Computed values

C1 O1 Zr2 in P4/mmm
functional: TM
remark: doubtful: the cell and its end members may not have kept one structure
ΔE_mix vs. Fm-3m ZrC and Fm-3m ZrO: -136.9 meV atom⁻¹

Hf3VPt4 in I4mm
functional: DFT (r2SCAN)
density of electronic states g(E) within roughly 0.4 eV on either side of the Fermi level: 0.822 states/eV per atom
Γ-point frequency of the computational cell's topmost phonon branch: 222.5 cm⁻¹